yttrium gold telluride (YAuTe2) (R-3m)
functional: WC
volume: 36.0 Å³ per atom

Au4Ag2ZnCd (I4/mmm)
functional: r2SCAN
density of states within about 0.2 eV of the Fermi level: 0.271 states/eV per atom

NaFeO6Cl (P312)
functional: PBE0
magnetic moment: 0.22 μB per atom

InAlPSb (Pmm2)
functional: PET-MAD-S 1.6 (machine-learned potential)
remark: without LO-TO splitting
highest zone-center phonon: 389 cm⁻¹